With r²SCAN+U+rVV10, we obtain for monoclinic yttrium cobalt hafnium oxide (Y2CoHfO6) (space group P21/c) a computed smallest direct band-gap energy E_g,dir of 3.60 eV and a computed band-gap energy (incl. SOC) of 3.56 eV.
With HSE06+D3, we obtain for rhombohedral Ba2AsCl (space group R-3m) a computed smallest direct band-gap energy E_g,dir of 1.69 eV, a computed band-gap energy (incl. SOC) of 1.63 eV, a density of 4.60 g/cm^3 and an energy relative to the most stable decomposition products of -1 meV atom⁻¹.